compound, case, functional, result
fifth transition state in the aqueous cleavage of the Si-Si bond of SiH2(OH)-Si(OH)3 (a cluster model of silicon) by HF2⁻, "3 further explicit waters, etchant at 1 mol/L, associative path; at this point: 2 H transfers", ωB97M-V/SMD//B3LYP-D4, central Si atomic charge (IAO) 1.44 e; IAO partial charge of the leaving silicon atom 1.05 e
second intermediate in the aqueous cleavage of the Si-Ge bond of SiH2(OH)-GeH3 (a cluster model of SiGe) by F⁻, "3 further explicit waters, etchant at 1 mol/L, associative path; at this point: with the bond broken and a new group on the center", ωB97M-V/SMD//B3LYP-D4, central Si atomic charge (IAO) 1.44 e; IAO partial charge of the leaving germanium atom -0.40 e; Si-F Wiberg bond order (new bond) 0.58
the third transition state in the aqueous cleavage of the Si-Ge bond of SiH(GeH3)(SiH3)-GeH3 (a cluster model of SiGe) by water, "3 further explicit waters, in pure water, associative path; at this point: 2 H transfers", ωB97M-V/SMD//B3LYP-D4, central Si atomic charge (IAO) 0.72 e; IAO partial charge of the leaving germanium atom -0.11 e
fourth transition state in the aqueous cleavage of the Si-O bond of SiF3-OSi(CH3)3 (a cluster model of a silylated oxide or low-k film) by H3PO4, "3 further explicit waters, etchant at 1 mol/L, associative path; at this point: Si-O breaks", ωB97M-V/SMD//B3LYP-D4, central Si atomic charge (IAO) 2.04 e; IAO partial charge of the leaving oxygen atom -0.83 e